At the r2SCAN level, Ti2VC3 (P-3m1, no. 164) shows an atomic volume of 9.7 Å³ per atom.
At the r²SCAN+rVV10 level, NaBiGeTe3 (P3m1) shows a compression modulus of 36 GPa.
According to r2SCAN, K2HgGeTe4 (I-42m, no. 121) has a calculated Kane parameter Ep for the transition across the lowest direct bandgap of 0.39 eV.
According to r²SCANh, Na3AgSn2O6 (C2/m, no. 12) (remark: with spin-orbit coupling) has a signed distance to the hull of all other phases (positive above) of 41 meV atom⁻¹.
According to r2SCAN, rhombohedral BiFeO3 (R3c, no. 161) has a phonon MFP at 50% of cumulative κL at 300 K from the Boltzmann transport equation with r2SCAN of 35.4 nm and a 4ph scattering rate Γ_4ph normalised by the total rate for heat-carrying modes at 300 K (BTE with r2SCAN force constants) of 16.8 %.
According to r²SCAN, for the best-conducting or the mean polarisation, GaHf3N2 (P63/mmc) (remark: above a zero of ε1 at 0.42 eV that is too damped to count) has a lowest plasmon excitation energy (polarization-averaged or polarized along the best-conducting direction) of 15.81 eV.
At the G0W0@r²SCAN (with r²SCAN's spin-orbit coupling added) level, Zn2Ge3O8 (P4332, no. 212) shows a calculated minimum direct band gap (G0W0+SOC) of 5.32 eV and a calculated ΔEg (direct minus fundamental, SOC-corrected G0W0) of 0.07 eV.
According to r²SCAN+U, WMo2O6 (P42/mnm, no. 136) has a minimum optical phonon frequency at q = 0 of 83 cm^-1.
At the PBEsol level, Sc2NiGe (P21/m) shows a minimum plasma frequency over all directions of 0.91 eV, a largest plasma energy ħω_p along any direction of 2.75 eV, an ωp,a of 1.29 eV, an unscreened plasma frequency along b of 1.59 eV, an ωp,c of 2.75 eV and a √⟨v_F²⟩ of 3.14 10⁵ m/s.
According to r2SCAN, CaPtCd2 (Pnma, no. 62) has a net spin moment of 0.00 Bohr magnetons per atom.
At the r2SCAN level, Zr2GaC (P63/mmc) shows an enthalpy of formation of -0.83 eV per atom.
At the r2SCAN level, Zr4CN (Imma, no. 74) shows a degree of current spin polarization (negative when minority-spin dominated) of 19 %, a minimum plasma frequency over all directions of 3.13 eV, a largest plasma energy ħω_p along any direction of 3.26 eV, a ρλ figure of merit of 20.3 10⁻¹⁶ Ω m², a ρ × λ (best axis) of 19.7 10⁻¹⁶ Ω m² and a worst-axis ρλ product of 21.1 10⁻¹⁶ Ω m².
At the Boltzmann equation in r²SCAN+U level, Cu2NiSiO5 (C2/m, no. 12) shows an off-diagonal share of the phonon thermal conductivity at 300 K in an r2SCAN+U BTE calculation of 5.34 % and an average frequency-normalised phonon broadening at 300 K at the r2SCAN+U level of 2.3 %.
At the r²SCAN+U level, NiTaO4 (I41md, no. 109) shows an enthalpy of formation of -2.21 eV per atom.
According to r2SCAN, the (10-14) surface of Th2C (R-3m) has a surface energy γ of 1.02 J/m2.
At the r2SCAN level, a (001)-oriented NaBa4Cd3 surface (Pmmm, no. 47) shows a surface energy γ of 0.39 J/m2.
According to r²SCAN+rVV10, Ge2Se3 (R-3m) (remark: without scattering by electrons; metallic, and in good metals electrons carry most of the heat; the lattice part leaves out scattering by electrons, so may be too high) has a lattice thermal conductivity κa at 300 K from r2SCAN BTE calculations of 3.96 W/m-K, a lattice thermal conductivity along the b axis at 300 K (BTE, r2SCAN) of 3.96 W/m-K, a r2SCAN BTE lattice thermal conductivity along c at 300 K of 0.81 W/m-K, a Tr(κL)/3 of the isotopically pure material at 300 K (BTE, r2SCAN functional) of 2.96 W/m-K and a highest directional κL at 300 K (r2SCAN+vdW) of 4.0 W/m-K.
At the HSE06+D3 level, PbSe2 (P63mc) shows a net spin moment of 0.00 Bohr magnetons per atom.
At the r²SCAN+rVV10 level, HgCdPCl (Pmma, no. 51) shows a compression modulus of 32 GPa.
According to r2SCAN, a (10-14)-oriented Sc2Rh3In surface (P-3m1, no. 164) has an electron work function of 4.14 eV.
At the Meep, on r²SCAN+U with the gap of HSE06 level, Mg(IO3)2 (P21, no. 4) shows a polarization extinction ratio (PER) of the wire grid at 193 nm of 31.0 dB and a WGP transmission T (λ = 193 nm) of 28 %.
At the r2SCAN level, Zn4OTe3 (P-43m, no. 215) shows a shear modulus G of 23 GPa and a Young modulus of 62 GPa.
At the Boltzmann equation in the hybrid HSE06, with Ta's mass set to 48 level, Ta3N5 (Cmcm) (temperature: 300, mass of: Ta, mass: 48.0) shows a wave-like tunneling fraction of κL at 300 K from the HSE06 Boltzmann transport equation with one element's atomic mass altered of 4.00 %, a 4ph share of the total scattering rate of heat-carrying phonons at 300 K (HSE06 phonon BTE, mass substitution on one element) of 5.0 %, a Λ50% of κL accumulation (300 K, BTE, HSE06, one element's mass changed) of 82.5 nm, a κ_lat(300 K) along the a axis from the BTE with HSE06 force constants and mass substitution on one element of 19.39 W/m-K, a b-axis lattice thermal conductivity κ_lat at 300 K with mass substitution on one element (HSE06, phonon BTE) of 15.65 W/m-K and a HSE06 phonon thermal conductivity in the c direction at 300 K from the Boltzmann transport equation with the mass of one atomic species changed of 18.91 W/m-K.
At the r2SCAN level, a (151)-oriented NbMoB surface (Cmcm, no. 63) shows an electron work function of 3.85 eV.
According to r²SCAN's bands fitted to HSE06's (with spin-orbit coupling), ordered ZnSe0.2S0.8 (I-4m2, no. 119) has an Eg used (HSE06+SOC) of 2.88 eV.
At the r2SCAN level, CeIr2Ge2 (P4/nmm, no. 129) shows a calculated band gap of 0.00 eV.
At the r²SCAN+rVV10 level, RhAuBi4 (P21/c) shows a net spin moment of 0.00 Bohr magnetons per atom.
According to an optimally tuned hybrid (PBE-based), CaWO4 (I41/a, no. 88) has a tuned short-range Fock exchange fraction α of 24.7 % and a spread of the Wannier function used for tuning of 1.09 Å².
According to r2SCAN, a (100)-oriented scheelite-type LiYMo2O8 surface (I-4, no. 82) has a surface energy γ of 0.88 J/m2.
At the r2SCAN level, AgGaO2 (Pna21, no. 33) shows a mass density of 6.39 g cm⁻³, a signed distance to the hull of all other phases (positive above) of 89 meV atom⁻¹ and a cohesive energy of 4.18 eV per atom.
According to r²SCAN+rVV10, the (101) surface of Zr2Ga3 (Fdd2) has a surface energy γ of 1.95 J/m2.
According to r2SCAN, TiCo6Ni (Fm-3m) has a calculated band gap of 0.00 eV.